Formula & Space group & Theory & Shear modulus [GPa] & Young's modulus [GPa] \\
\hline
L12 Ni3Ga & - & r2SCAN & 91 & 237 \\
Pb3GeI8 & R-3m, no. 166 & r²SCAN+rVV10 & 8 & 20 \\
La16Pd15ZnSb32 & I-42m, no. 121 & r²SCAN+rVV10 & 30 & 78 \\
CaCu5-type GdFe5 & P6/mmm & r2SCAN & 63 & 160 \\
Ti9C2N4 & P-3c1, no. 165 & PBEsol & 131 & 330 \\
La3N2 & C2/m & r²SCAN+rVV10 & 35 & 89 \\
Bi6VO12 & R-3, no. 148 & r²SCAN+rVV10 & 21 & 59 \\
HfNbC2 & R-3m, no. 166 & PBEsol & 209 & 504 \\
Mg6SnO8 & Fm-3m, no. 225 & r2SCAN & 101 & 244 \\
YNiSi3 & Cmmm, no. 65 & r2SCAN & 94 & 227 \\
HfTi4N & C2/c, no. 15 & r2SCAN & 74 & 189 \\
PrIrBr & P-3m1 & r²SCAN+rVV10 & 18 & 48 \\